Computed values

Compound, Space group, System, Method, Remark, Result
rhombohedral double perovskite Ba2BiTaO6, -, -, SevenNet-l3i5 (machine-learned potential), doubtful: the cell is unstable against strain in DFT, shear modulus (VRH average) 14.96 GPa; E_Hill 43.17 GPa; elastic stiffness coefficient c11 172.9 GPa; elastic stiffness coefficient c12 130.2 GPa; elastic stiffness coefficient c13 89.88 GPa; elastic stiffness coefficient c33 168.2 GPa
monoclinic Al1 Ga1 N3 Y1, "Cm, monoclinic", +1.5% shear strain between [001] and [100], PET-OMat-S (machine-learned potential), -, energy difference ΔE with respect to the unstrained lattice 0.781 meV/atom; shear stress τ 1.291 GPa